DFT results

r2SCAN gives Ti3Al4C6 [R-3m] a real permittivity ε′ at 633 nm of 4.3 and an optical dielectric constant (imaginary part, 633 nm) of 7.2.

r2SCAN predicts that CaMgAu<sub>4</sub> intermetallic [C2/m, monoclinic] has a real permittivity ε′ at 633 nm of -8.0 and an optical dielectric constant (imaginary part, 633 nm) of 19.

r2SCAN gives the strontium gold germanide SrAuGe [P-6m2, hexagonal] a real permittivity ε′ at 633 nm of -6.2 and an optical dielectric constant (imaginary part, 633 nm) of 11.

r2SCAN predicts that the barium iridium antimonide BaIr<sub>2</sub>Sb<sub>2</sub> [P2<sub>1</sub>/m, monoclinic] has a real permittivity ε′ at 633 nm of -2.8 and an optical dielectric constant (imaginary part, 633 nm) of 13.

r2SCAN predicts that BaZnGa<sub>2</sub>Sn intermetallic [Imm2, orthorhombic] has a real permittivity ε′ at 633 nm of 0.09 and an optical dielectric constant (imaginary part, 633 nm) of 23.

r2SCAN gives Ga<sub>14</sub>AlSn intermetallic [P4/mmm, tetragonal] a real permittivity ε′ at 633 nm of -61 and an optical dielectric constant (imaginary part, 633 nm) of 19.

r2SCAN gives LaYRh4Ge4 [P4/mmm] a real permittivity ε′ at 633 nm of 1.2 and an optical dielectric constant (imaginary part, 633 nm) of 16.

r2SCAN gives AgZn<sub>3</sub>Al<sub>4</sub> intermetallic [C2/m, monoclinic] a real permittivity ε′ at 633 nm of -41 and an optical dielectric constant (imaginary part, 633 nm) of 30.

r2SCAN predicts that Nb<sub>3</sub>Ag<sub>2</sub> intermetallic [I4/mmm, tetragonal] has a real permittivity ε′ at 633 nm of 2.0 and an optical dielectric constant (imaginary part, 633 nm) of 30.

r2SCAN predicts that CaYPtCu intermetallic [F-43m, cubic] has a real permittivity ε′ at 633 nm of -3.6 and an optical dielectric constant (imaginary part, 633 nm) of 8.2.

r2SCAN predicts that AgAl intermetallic [P2<sub>1</sub>/m, monoclinic] has a real permittivity ε′ at 633 nm of -6.6 and an optical dielectric constant (imaginary part, 633 nm) of 30.

r2SCAN gives the lanthanum molybdenum boride LaMoB<sub>3</sub> [P2<sub>1</sub>/m, monoclinic] a real permittivity ε′ at 633 nm of -0.09 and an optical dielectric constant (imaginary part, 633 nm) of 19.

r2SCAN gives Y<sub>6</sub>GaAl<sub>5</sub> intermetallic [Cmmm, orthorhombic] a real permittivity ε′ at 633 nm of -2.0 and an optical dielectric constant (imaginary part, 633 nm) of 32.

r2SCAN gives the copper nickel sulfide CuNi<sub>4</sub>S<sub>8</sub> [F-43m, cubic] a real permittivity ε′ at 633 nm of 0.41 and an optical dielectric constant (imaginary part, 633 nm) of 17.

r2SCAN predicts that Mg<sub>5</sub>Ag<sub>3</sub> intermetallic [I4/mcm, tetragonal] has a real permittivity ε′ at 633 nm of -31 and an optical dielectric constant (imaginary part, 633 nm) of 18.

r2SCAN predicts that Nb4GaSiC2 [P-6m2] has a real permittivity ε′ at 633 nm of 3.7 and an optical dielectric constant (imaginary part, 633 nm) of 22.

r2SCAN predicts that Sc<sub>2</sub>Ga<sub>3</sub>Sn<sub>3</sub> intermetallic [Pmmm, orthorhombic] has a real permittivity ε′ at 633 nm of -19 and an optical dielectric constant (imaginary part, 633 nm) of 30.

r²SCAN+rVV10 gives the copper zinc tin selenide CuZn<sub>2</sub>SnSe<sub>4</sub> [I-42m, tetragonal] a real permittivity ε′ at 633 nm of 5.6 and an optical dielectric constant (imaginary part, 633 nm) of 5.4.

r2SCAN predicts that Pd<sub>4</sub>Cu<sub>4</sub>Zn intermetallic [I4/mmm, tetragonal] has a real permittivity ε′ at 633 nm of -9.4 and an optical dielectric constant (imaginary part, 633 nm) of 17.

r2SCAN predicts that Sc2ZrPd3 [Cmmm] has a real permittivity ε′ at 633 nm of -6.5 and an optical dielectric constant (imaginary part, 633 nm) of 7.0.

r2SCAN gives Cu<sub>2</sub>AsSeS<sub>2</sub> [Cmc2<sub>1</sub>, orthorhombic] a real permittivity ε′ at 633 nm of 8.0 and an optical dielectric constant (imaginary part, 633 nm) of 2.5.

r2SCAN gives Y<sub>3</sub>Pd<sub>3</sub>Al<sub>8</sub> intermetallic [C2/m, monoclinic] a real permittivity ε′ at 633 nm of -3.6 and an optical dielectric constant (imaginary part, 633 nm) of 22.

r2SCAN gives the tantalum tungsten germanide Ta<sub>2</sub>WGe<sub>6</sub> [C222, orthorhombic] a real permittivity ε′ at 633 nm of 20 and an optical dielectric constant (imaginary part, 633 nm) of 32.

r2SCAN gives MgZr<sub>2</sub>Sn intermetallic [I4/mmm, tetragonal] a real permittivity ε′ at 633 nm of 4.7 and an optical dielectric constant (imaginary part, 633 nm) of 18.